[DFT (LDA)] Co1 Si1 Ta4 in I422, No. 97 (remark: doubtful: it includes the strain energy of another functional's geometry): excess enthalpy over a mechanical mixture of I4/mcm Ta2Si and I4/mcm Ta2Co = -28.41 meV per atom